K1 Pb2 Rb3 Zn2 (#6) by GGA-PBEsol -> mean bond length between the Zn site and its 2 nearest neighbours 2.657 Å